{"compound": "ordered CaSe0.25Te0.75", "space_group": "Cmmm", "system": "+3% uniaxial strain along [010], other dimensions held", "method": "HSE12s", "theoretical electronic band gap [eV]": 2.42}